Computed values

Crystal, Symmetry, System, Functional, Remark, Work function [eV]
Ag2 Ba1 Zn2 (100) surface, I4/mmm, t_film = 4.7 Å, r2SCAN+SOC, -, 3.2
Co4 Mo1 Nb1 (101̄0) surface, P3̄m1, t_film = 8.1 Å, HSEsol, doubtful, 4.3
Sc3GeTe2, Fddd, "(010) surface, 8.5 Å film", DFT (LDA), -, 3.9
Lu1 Sn2, -, "film, in (001) orientation,, approximately 8 Å thick", hybrid DFT (HSE06), -, 4.0